Calculated properties

According to r2SCAN+rVV10 with HSE06 band edges, S vacancy in Rb2Pt3S4 in Fmmm has a unpaired electrons (charge +1) of 1, a unpaired electrons (charge 0) of 0.00 and a unpaired electrons (charge -1) of 1. At the HSE06 level, the orthorhombic Cs₂Mn₃Te₄(001) surface in #72 (top layer half a plane of Cs, then 2 Te, from the bulk band edges) shows an ionization potential of 2.91 eV. According to r²SCAN, the L12 Mn₃Ir(111) surface (top layer Mn₃Ir, then Mn₃Ir) has a moment within spheres of topmost atoms (Mn) of 3.95 μB. At the r2SCAN+rVV10 with HSE06 band edges level, a missing carbon atom in triclinic C₁₅H₁₅NSe₂ in #2 (chemical potentials from equilibrium with the compound's decomposition products, position 2i, (x, y, z) = (0.19, 0.49, 0.4)) shows a formation energy with Fermi level in mid gap of 0.08 eV. At the r2SCAN+rVV10 with HSE06 band edges level, an arsenic-on-aluminum antisite in cubic In₇AlAs₈ in #216 (in the growth limit that most favours this defect) (remark: further charges may be stable) shows a formation energy with Fermi level at valence band top (charge +2) of 0.69 eV, a formation energy with Fermi level at valence band top (charge +1) of 0.76 eV and a formation energy with Fermi level at valence band top (charge 0) of 1.15 eV. At the r²SCAN level, the (121) surface of BiNbO4 in Pnna (ending in O over O and 2 O) shows a surface energy of 0.75 J/m². At the r2SCAN+rVV10 level, a random solid solution of MoSe₁.₅S₀.₅ in #194 shows a mean nearest neighbour distances (Mo–Se) of 2.53 Å and a mean nearest neighbour distances (Mo–S) of 2.41 Å. According to HSE06, magnesium at the yttrium position in cubic La₃YO₆ in #206 (remark: further charges may be stable) has a transition level above valence band (+2/+1) of 0.58 eV, a transition level below conduction band (+2/+1) of 3.96 eV, a transition level above valence band (+1/-1) of 1.06 eV and a transition level below conduction band (+1/-1) of 3.47 eV. At the r2SCAN with HSE06 band edges level, magnesium at the dysprosium position in double perovskite Ba₂DySbO₆ (remark: 4f levels left out) shows a transition level above valence band (0/-1) of 0.84 eV and a transition level below conduction band (0/-1) of 4.79 eV. According to r2SCAN with HSE06 band edges, arsenic at the sulfur position in vysotskite (PdS) in #84 (in the growth limit that most favours this defect) has a formation energy with Fermi level at valence band top (charge +1) of 0.25 eV, a formation energy with Fermi level at valence band top (charge 0) of 0.99 eV and a formation energy with Fermi level at valence band top (charge -1) of 1.84 eV. At the HSE06 level, In on Sn's site in alpha-SnO in P4/nmm shows a transition level above valence band (0/-1) of 0.11 eV and a transition level below conduction band (0/-1) of 0.20 eV. According to HSE06, the (100) facet of monoclinic CsVO₂(SeO₃) in #4 (top layer O, then O, from the bulk band edges) has an electron affinity of 3.48 eV.